Calculated properties

[r2SCAN meta-GGA] ordered K0.5Na0.5AlTe2 in I422, #97: formation energy from the elements = -0.89 eV/atom
[r2SCAN meta-GGA] Au3Lu2Na in P4/mmm, #123: mass density = 12.20 g/cc, energy relative to competing phases = 60 meV atom⁻¹, cohesive energy = 4.04 eV/atom, density of states at the Fermi level = 0.67 per eV per atom